DFT results

compound; space group; system; method; remark; E_f [eV]
TaNbN; P-3m1; neutral native Nb interstitial, 24 atoms per supercell, pure elements as reference; PET-MAD-S 1.6 (machine-learned potential); -; 8.48
HfGaAl2; I4/mmm; neutral Ga-on-Al antisite defect, 36 atoms per supercell, pure elements as reference; HSE06; doubtful: it includes the strain energy of another functional's geometry; 0.01
Ta6W5Ru; Immm; neutral Ru-on-W antisite (site 3 of 3), 24-atom cell, from the pure elements; r2SCAN+SOC; doubtful: it includes the strain energy of another functional's geometry; -0.97
In2Ga5P2As5; Imm2; neutral P-on-In antisite defect (next to 4 As), 28 atoms per supercell, pure elements as reference; r2SCAN; -; 2.41
Co3Cu3S8; R-3m; neutral Co vacancy, 28-atom cell, from the pure elements; PBEsol; -; 3.02
Mg6SiO8; Fm-3m; neutral Mg-site vacancy, 60 atoms per supercell, pure elements as reference; r2SCAN+rVV10; doubtful: it includes the strain energy of another functional's geometry; 9.39
W4MoSi10; Immm; neutral Si vacancy (next to 1 Mo, 5 Si and 4 W), 30-atom cell, from the pure elements; PBEsol; -; 2.92
Sc2CuAl; P4/mmm; neutral Sc-site vacancy, 32 atoms per supercell, pure elements as reference; r2SCAN; doubtful; 1.74
Ga6AlAsSb6; Imm2; neutral Al-on-Sb antisite (site 2 of 3), 28-atom cell, from the pure elements; MACE-MPA-0 (machine-learned potential); -; 1.09
HfZr2TiO8; C2/m; neutral Hf-on-Zr antisite defect, 36 atoms per supercell, pure elements as reference; PBEsol; doubtful: two programs disagree under PBEsol; -0.20
ZrTe3; -; neutral Zr-on-Te antisite (next to 4 Zr) in a sheet, 32-atom cell, Te-rich; r2SCAN; -; 4.98
RuPt14Pd; P4/mmm; neutral Pd-on-Pt antisite defect (site 5 of 5), 32 atoms per supercell, pure elements as reference; HSE06; doubtful: it includes the strain energy of another functional's geometry; -0.03
RhCo6Ni2Al3; Fmmm; neutral Al-on-Co antisite defect (next to 4 Al, 4 Co, 2 Ni and 2 Rh), 36 atoms per supercell, pure elements as reference; MACE-MPA-0 (machine-learned potential); -; -0.90
natisite-type Na2TiGeO5; -; neutral O-site vacancy (1-fold site), 36 atoms per supercell, pure elements as reference; LDA; doubtful: it includes the strain energy of another functional's geometry; 6.20
PdCu2; I4/mmm; neutral H interstitial defect, Pd-rich case, periodic cell with 27 atoms; PBEsol; -; -0.05
Si3CGe2; C2221; neutral C-on-Si antisite (next to 1 C), 24-atom cell, from the pure elements; PBEsol; -; 2.47
CoTi2Si2; P4/mbm; neutral Si vacancy, 30-atom cell, from the pure elements; r2SCAN; -; 3.43
Pt3CuAl6; P3m1; neutral Cu-on-Al antisite (site 5 of 6), 40-atom cell, from the pure elements; r2SCAN; -; 1.40
Ca2ZrSnN4; P2/m; neutral Ca vacancy (site 1 of 2), 32-atom cell, from the pure elements; r2SCAN+D3(BJ)-ATM; -; 6.37
CsMg2Zn2As3; P-4m2; neutral native Cs interstitial, 32 atoms per supercell, pure elements as reference; PBEsol; -; 4.87
TaWS3Te; P1; neutral W-on-Ta antisite defect (6-fold site), 24 atoms per supercell, pure elements as reference; rVV10; -; 0.88
Ga3Al3NAs5; Pm; neutral As-site vacancy (site 4 of 5), 24 atoms per supercell, pure elements as reference; PBEsol; -; 2.55
Pd7Al; Fm-3m; neutral Pd-on-Al antisite defect, Al-rich case, periodic cell with 32 atoms; PBEsol; doubtful; 2.89
Hf2Ta2SSe7; P3m1; neutral Hf-site vacancy (site 1 of 2), 36 atoms per supercell, pure elements as reference; MACE-MPA-0 (machine-learned potential); doubtful: it includes the strain energy of another functional's geometry; 6.35